DFT results

Ti14W6N21 [P-31m, No. 162], no spin / r2SCAN / E_f: -1.43 eV atom⁻¹
CaSc2Ni [P4/nmm, No. 129] / r2SCAN / E_f: -0.16 eV atom⁻¹
cadmium polonide [F-43m, No. 216] / r2SCAN / E_f: -0.37 eV atom⁻¹
Ti4MnGaAl2 [Pmmm, No. 47] / r2SCAN / E_f: -0.38 eV atom⁻¹